DFT results

Formula	System	Functional	Defect formation energy without geometry optimisation [eV]	ΔM_net [μB]
columbite-type MgV₂O₆	neutral vacant vanadium site, V-rich growth conditions	r2SCAN	16.99	1